formula, symmetry, system, functional, remark, result
NbMnNiGa, F-43m, -, DFT-LDA, -, density of states within about 0.4 eV of the Fermi level 0.859 states/eV per atom
Hf6Ta2C5N3, Pm, "V_N× (site 2 of 3), calculated in a cell of 32 atoms", DFT (PBEsol), -, density of states within about 0.4 eV of the Fermi level 0.277 states/eV per atom
MgAuIn, F-43m, -, HSE06 hybrid DFT, doubtful, density of states within about 0.4 eV of the Fermi level 0.394 states/eV per atom
L11 PdAg, R-3m, -, HSE06 hybrid DFT, -, density of states within about 0.4 eV of the Fermi level 0.304 states/eV per atom
Hf2TiC3, P-3m1, "Hf_Ti×, calculated in a cell of 48 atoms", HSE06 hybrid DFT, -, density of states within about 0.4 eV of the Fermi level 0.106 states/eV per atom
HfZr3Cr2Mn6, R3m, -, r2SCAN meta-GGA, doubtful, density of states within about 0.4 eV of the Fermi level 0.658 states/eV per atom; spin polarisation near the Fermi level 1.70 %; largest spin moment on one atom 2.176 μB
δ-Pd2Al3, P-3m1, "W substituting for Al (6-fold site), 1 in 18", DFT (PBEsol), -, density of states within about 0.4 eV of the Fermi level 0.379 states/eV per atom
BaIrIn4, Pmma, "Ga substituting for In (next to 2 Ir), 1 in 16", DFT (PBEsol), -, density of states within about 0.4 eV of the Fermi level 0.365 states/eV per atom
Ta3W3SiGe2, P-6, -, AM05, -, density of states within about 0.4 eV of the Fermi level 0.406 states/eV per atom
Ti6VSb2, P-62m, "Sb_Ti× (13-fold site), calculated in a cell of 27 atoms", r2SCAN meta-GGA, -, density of states within about 0.4 eV of the Fermi level 0.945 states/eV per atom
Nb3W5, Im-3m, "C_i×, calculated in a cell of 32 atoms", optB88-vdW, -, density of states within about 0.4 eV of the Fermi level 0.505 states/eV per atom
PtSeTe, P-3m1, "Se_Pt× (next to 3 Se and 3 Te), calculated in a cell of 36 atoms", rVV10, -, density of states within about 0.4 eV of the Fermi level 0.379 states/eV per atom